Computed values

* MgZn7Se8 (space group F-43m), Ir on Mg's site, an ordered alloy: HSE06 hybrid DFT distance from the Ir atom to its nearest neighbour, Se (charge -1) 2.43 Å, displacement of the Ir atom from the lattice site (charge -1) 0.30 Å